Simulation summary

niobium pentoxide (C2, no. 5) by hybrid DFT (HSE06) => theoretical min. direct gap 3.99 eV; vs experimental value: Nb2O5 (orthorhombic, Pbam): band gap 3.5 eV
TiRh6B4 (P-6m2, no. 187) by DFT (r2SCAN) => heat of formation -0.34 eV per atom
CuBe3 (P63/mmc, no. 194) by r²SCAN with the coupling to phonons => r2SCAN Sommerfeld coefficient 2.78 mJ/(mol K²)
BaScInBr6 (P21, no. 4) by r²SCAN+rVV10 => V/N 32.2 Å³/atom
In4Te5 (P-3m1) by r²SCAN+rVV10 => ρ_calc 6.60 g cm⁻³, signed distance to the hull of all other phases (positive above) 25 meV atom⁻¹, atomization energy per atom 2.97 eV per atom, DOS at E_F 0.21 per eV per atom
Ti2SiAs3 (P-4m2, no. 115) by DFT (PBEsol) => temperature coefficient of the phonon-limited resistivity at 300 K 0.38 % per K, phonon-limited resistivity–density product at 300 K 188.4 μΩ cm g/cm³
Ag9Cu8Ga21O36 (P-3m1, no. 164), wavelength: 950, thickness: 10 by PBEsol, from the optical spectrum => intraband plasma frequency 2.63 eV
Yb2Ga (Pnma, no. 62) by DFT (r2SCAN) => theoretical bandgap 0.00 eV